Simulation summary

* monoclinic hafnium dioxide, Ti–C defect pair (Ti$_{Hf}$–C$_{O}$), most stable configuration of each charge state: DD-r2SCAN (remark: not checked against measurements) P$_{min}$ (q = -2, E$_{F}$ at VBM), lowest principal value of the elastic dipole tensor P$_{ij}$ (P > 0 for expansion) -3.2 eV, intermediate principal component of the defect elastic dipole in charge state -2, Fermi energy at the valence-band maximum, positive for a defect that expands the host 3.5 eV, most positive principal value of the elastic dipole tensor for charge state -2, Fermi level pinned at the VBM (positive for an expansive defect) 9.8 eV
* diamond cubic silicon, H–vacancy defect pair (H$_{i}$–V$_{Si}$), most stable configuration of each charge state: DD-r2SCAN P$_{min}$ (q = +1, E$_{F}$ at VBM), lowest principal value of the elastic dipole tensor P$_{ij}$ (P > 0 for expansion) -6.7 eV, intermediate principal component of the defect elastic dipole in charge state +1, Fermi energy at the valence-band maximum, positive for a defect that expands the host -6.7 eV, most positive principal value of the elastic dipole tensor for charge state +1, Fermi level pinned at the VBM (positive for an expansive defect) 7.7 eV
* 4H-silicon carbide, S-for-C substitution (S$_{C}$), most stable configuration of each charge state: DFT-r2SCAN (remark: not checked against measurements) lowest eigenvalue of the elastic dipole tensor in charge state 0 (positive for lattice expansion) 13.8 eV, second-largest principal component of the elastic dipole tensor for charge state 0 (positive if the defect expands the lattice) 14.7 eV, highest principal component of the elastic dipole tensor, P$_{max}$ (charge state 0, positive for expansion of the host) 19.2 eV
* w-aluminum nitride, Ti–C defect pair (Ti$_{Al}$–C$_{N}$), most stable configuration of each charge state: DFT-HSE06 (remark: not checked against measurements) lowest eigenvalue of the elastic dipole tensor in charge state 0 (positive for lattice expansion) 3.7 eV, second-largest principal component of the elastic dipole tensor for charge state 0 (positive if the defect expands the lattice) 10.0 eV, highest principal component of the elastic dipole tensor, P$_{max}$ (charge state 0, positive for expansion of the host) 10.0 eV